When an O atom (bonded to 1 In, 2 Ga and 1 Zn at 1.91 to 2.23 Å) in a-InGaZnO4 (cooling rate 270 K/ps) (no defects, quench #7) is calculated with r2SCAN (remark: such values missed their lab check; a learned potential made the glass), the electric quadrupole coupling constant C_Q of the O-17 nucleus is -2.03 MHz and the asymmetry η_Q of the quadrupole coupling tensor is 0.80.

When tricarbonyl(trimethylenemethane)ruthenium adsorbed on α-cristobalite SiO2(101) with 4.9 Cl per nm² (1.63 nm² cell) is calculated with r²SCAN+rVV10, the closest O···Cl contact, O of the molecule to Cl of the surface is 3.18 Å and the Bader charge of the adsorbate is -0.02 e.